Computed values

Compound  Space group  System  Functional  Remark  Result
L12 AlPt3  -  +2% biaxial strain in (111), no Poisson relaxation  DFT (r2SCAN)  -  computed band gap 0.00 eV
Sn2NiInCu  P3m1, #156  -  DFT (r2SCAN)  -  density 8.107 g/cm³; mean distance to the nearest neighbour 2.699 Å; lattice constant a 4.357 Å; lattice constant c 5.912 Å; mean distance from the In site to its 11 nearest neighbours 3.019 Å
Ni2Pt2CoFe  P-6m2, #187  external pressure of 6 GPa  MS-PBEl  -  net moment 1.18 μB per atom
AgCNS  C2/c  -  DFT (PBEsol)  doubtful: it relaxed to a cell whose proportions differ from the given one's by over 8%  hole mass (harmonic mean over directions) 1.055 m_e
ZrHf5Se8  P1, #1  uniaxially strained by +0.5% along [001]  PET-MAD-S 1.6 (machine-learned potential)  -  energy relative to the unstrained cell 0.240 meV/atom; uniaxial stress, positive in tension 0.663 GPa
Hf3SSeTe4  P3m1, #156  external pressure of 2 GPa  HSE06+D3(BJ)  -  computed band gap 0.00 eV
Y2Mg2O5  P6_3/mmc, #194  cell parameters taken from Mg2Sc2O5  DFT (PBEsol)  -  elastic constant C33 294.0 GPa; elastic constant C44 34.34 GPa; Poisson's ratio (Hill average) 0.417; longitudinal speed of sound in a polycrystal 7.585 km/s; transverse speed of sound in a polycrystal 2.857 km/s; elastic Debye temperature 419.8 K
L10 CuAu  -  -4.5% biaxial strain in (100), no Poisson relaxation  hybrid DFT (HSE06)  -  computed band gap 0.00 eV
CrTi4N4  I4/m, #87  -  BEEF-vdW  -  volume 10.2 Å³ per atom
C6H8N10O10  P-1, #2  +1% biaxial strain in (001), no Poisson relaxation  r2SCAN+D3(BJ)  -  energy relative to the unstrained cell 0.374 meV/atom; mean in-plane stress, positive in tension 0.611 GPa
C15 Ni2Lu  -  -  DFT (PBEsol)  without LO-TO splitting  top optical phonon 297 cm⁻¹
AuCuRb2Cl2Br4  I4/mmm, #139  -  hybrid DFT (HSE06)  -  volume 31.9 Å³ per atom
gold monosulfide (AuS)  C2/m, #12  -  MACE-MPA-0 (machine-learned potential)  doubtful: it includes the strain energy of another functional's geometry  energy of formation -0.06 eV per atom
Mo4AuGeC2  P-6m2  -  MACE-MPA-0 (machine-learned potential)  -  elastic constant C44 74.54 GPa; Poisson's ratio (Hill average) 0.337; longitudinal speed of sound in a polycrystal 5.125 km/s; transverse speed of sound in a polycrystal 2.542 km/s; elastic Debye temperature 358.5 K
AlZn3La  I4mm, #107  uniaxially strained by +1.6% along [110]  WC  -  density of states within about 0.2 eV of the Fermi level 0.442 states/eV per atom; energy relative to the unstrained cell 1.757 meV/atom; uniaxial stress, positive in tension 1.675 GPa
AuNaSr2O4  P4/mmm, #123  -  DFT (PBEsol)  without LO-TO splitting  top optical phonon 652 cm⁻¹
LaNiAs  P63/mmc  -  DFT (r2SCAN)  -  computed band gap 0.00 eV
PN2F5  Immm, #71  -  rev-vdW-DF2  -  mean electron mass 1.40 electron masses
CoRbS2  R-3m, #166  -  TASK  -  hole mass (harmonic mean over directions) 1.817 m_e
HgRb2Cs2Sb2  R-3m, #166  ε_biax = -1% in the (0001) plane  hybrid DFT (HSE06)  -  strain normal to the (0001) plane 0.448 %
CuCa2Ge2  C2/m, #12  uniaxially strained by +0.5% along [100]  DFT (r2SCAN)  -  longest distance from Ge to its first shell of neighbours 3.254 Å; mean transverse strain -0.101 %
KHBr2  I4/mcm, #140  [001]–[100] shear strain: +1.5%  PBE0  -  computed smallest direct gap 6.174 eV
RhRb3H6  Fm-3m, #225  -  DSH  -  computed smallest direct gap 6.129 eV
V2SnBaO8  P-3m1, #164  cell parameters taken from BaTiV2O8  hybrid DFT (HSE06)  -  computed smallest direct gap 5.044 eV